crystal  symmetry  functional  remark  ionic part of the EO coefficient r63 [pm/V]  ionic part of the EO coefficient r41 [pm/V]  ionic part of the EO coefficient r52 [pm/V]
Ag₂CaSe₄Si  I222  r2SCAN and r2SCAN+rVV10  signs depend on the cell's orientation  1.74  1.65  0.89